HSE06 hybrid DFT gives Hg$_4$Te$_3$Se [P-43m, No. 215] a theoretical E$_g$ of 0.00 eV.